With LDA, we obtain for triclinic C14H14Br2N2OZn [P-1, triclinic] (remark: doubtful) a hole effective mass (harmonic mean over directions) of 2.604 m0. Calculations on tetragonal AuCd2AlTe4 [I-42m, tetragonal] with PBEsol yield a hole effective mass (harmonic mean over directions) of 0.122 m0, a Voigt–Reuss–Hill shear modulus of 16.59 GPa, a Hill-averaged Young's modulus of 44.67 GPa, a c11 of 62.12 GPa and a c12 of 41.30 GPa.